Calculated properties

Formula, Space group, Functional, net magnetic moment μ [μB/atom]
Ba2Mg(AsO4)2, #14, DFT-r2SCAN, 0.0
Li2NiO3, #12, r2SCAN+U, 0.0
ordered PbTe0.5S0.5, #166, r2SCAN+rVV10, 0.0
Ag2SiTe3, Cc, r2SCAN+rVV10, 0.0